Computed values

Formula, Case, Functional, CBM effective mass [m_0]
cubic perovskite barium zirconate, "+2.25% [001] uniaxial strain, lateral dimensions fixed", r2SCAN, 0.53